Calculated properties

## MgCdZn3Te5 (space group Cm), (010) surface, 4.4 Å film
WC results
CBM depth below vacuum: 2.92 eV

## ordered Hf0.5Ti0.5PtSe4, 2D sheet
HSE06 hybrid DFT results
remark: doubtful
CBM depth below vacuum: 4.33 eV

## Fr2RbLuF6 (space group Fm-3m), (110) surface, 10.2 Å film
GGA-PBEsol results
CBM depth below vacuum: 1.87 eV

## ordered In0.75Ga0.25Te0.5Se0.5 (space group Pm, No. 6), 2D sheet, 1-layer slab
DFT-LDA results
remark: doubtful
CBM depth below vacuum: 4.75 eV

## MgAs2, (001) film, about 8 Å thick
optB88-vdW results
CBM depth below vacuum: 3.57 eV

## VOF2 (space group Imm2, No. 44), 2D sheet, 2-layer
rev-vdW-DF2 results
CBM depth below vacuum: 6.18 eV

## Mg3SSe2 (space group Immm), (100) surface, 9.5 Å film
DFT-LDA results
CBM depth below vacuum: 4.21 eV

## InSnBr3 (space group R3c), (11-20) surface, 11.9 Å film
HSE06 hybrid DFT results
remark: doubtful: the cells may differ in a second way, such as a distortion that only some of them made, so their differences needn't come from the stated change
CBM depth below vacuum: 3.31 eV